Computed values

formula; space group; method; result
V5Mo4Fe; No. 123; DFT-r2SCAN; "average partial charge on vanadium by Bader partitioning 0.67 e; average partial charge on molybdenum by Bader partitioning -0.65 e; average partial charge on iron by Bader partitioning -0.74 e"
CaPb5Te6; No. 12; r2SCAN+rVV10; "formation energy relative to the convex hull 9 meV per atom; cohesion energy 3.45 eV per atom; mass per unit volume 7.51 g/cc; formation energy with SOC -0.641 eV per atom"
Sr3Mg2Bi4; C2/m; r2SCAN+rVV10; "elastic shear modulus 20.3 GPa; modulus of elasticity in tension 50.8 GPa; lateral contraction ratio ν 0.25; mass per unit volume 6.35 g/cc; hydrostatic bulk modulus 33.8 GPa; Ranganathan–Ostoja-Starzewski anisotropy index 0.49"
Sc8IrAu2; No. 12; DFT-r2SCAN; "saturation magnetization 0.047 T; spin polarization at EF 66 %"
ZnVO(SeO3)2; No. 14; r2SCAN+U shifted to the HSE06 gap; "refractive index at 589 nm normal to the ab plane 1.88; b-axis refractive index at 589 nm 1.92; refractive index na at 589 nm 1.96"
C15H17N3O; No. 2; DFT-HSE06; "theoretical lowest direct bandgap 3.70 eV; theoretical Eg (with SOC) 3.58 eV"
MgCu3Au4; No. 51; DFT-r2SCAN; "σ_abs/V for a small spherical nanoparticle in water at λ = 400–700 nm 26 μm²/μm³; σ_abs/V for a small spherical nanoparticle in water at λ = 700–1350 nm 1.5 μm²/μm³"
YBi(BO3)2; R-3; DFT-r2SCAN; VB1–VB2 splitting 0.78 eV